First-principles data

formula, symmetry, system, functional, remark, result
CaCoSi, #129, "cobalt-site gold (AuCo), site fraction 1/8", PET-OMat-S (machine-learned potential), -, substitution energy 0.75 eV
Ni4GeSi, #99, "nickel-site iron (FeNi) (12-fold site), site fraction 1/16", SevenNet-0 (machine-learned potential), -, substitution energy 0.42 eV
NbIr4Al5(110) slab, #123, slab thickness = 8.4 Å, r2SCAN+SOC, -, WF 4.83 eV
IrAsTe, #14, -, PET-OMAD-S (machine-learned potential), -, softest optical mode frequency at q = 0 (negative if unstable) 80.80 cm^-1
In2AlGa3N2As4, #1, -, GGA-PBEsol, -, average volume per atom 19.7 A^3/atom
chalcopyrite CuGaS2, -, "copper-site rhodium (RhCu), site fraction 1/8", HSE, -, net spin magnetic moment per cell 2 Bohr magnetons; maximum site-projected spin moment 1.246 Bohr magnetons
Np2Rh2In, P4/mbm, "(100) surface, 7.5 Å film", LDA, doubtful: it includes the strain energy of another functional's geometry, surface energy per unit area 1.79 J m-2
Ba2Ag3Se2S2(100) slab, #139, slab thickness = 9.5 Å, BEEF-vdW, -, WF 5.12 eV
Co2NiCu, P3m1, "neutral Ni-on-Cu antisite, 36-atom cell, from the pure elements", GGA-PBEsol, -, defect formation energy -0.09 eV
Sc2GaSn3, I41/amd, "(001) surface, 7.5 Å film", HSE, -, computed band gap 0.00 eV
TiMo3S2Se6, #156, "neutral sulfur vacancy defect (VS) (site 2 of 2), 48-site supercell", MS-PBEl, -, electronic density of states near the Fermi level (within about 0.4 eV) 0.159 states/eV per atom
Cu2ZnSnO4, #12, "zinc-site cadmium (CdZn), site fraction 1/4", SevenNet-l3i5 (machine-learned potential), -, substitution energy 0.66 eV
SiGe3S4Se4, #1, -, rev-vdW-DF2, -, ΔE_f -0.37 eV/atom
AgInSn, #216, -, TPSS, doubtful, electronic density of states near the Fermi level (within about 0.4 eV) 0.352 states/eV per atom
monazite-type LaVO4, -, "oxygen-site arsenic (As_O) (site 1 of 4), site fraction 1/16", HSE, -, a-axis length 6.819 Å; unit-cell edge length b 7.166 Å; unit-cell parameter c 9.351 Å; average distance from the dopant atom to the nearest neighboring atom 2.357 Å; atomic volume change ΔΩ/Ω_0 13.67 %
InGa3P3Sb, #6, -, GAM, -, ΔE_f -0.15 eV/atom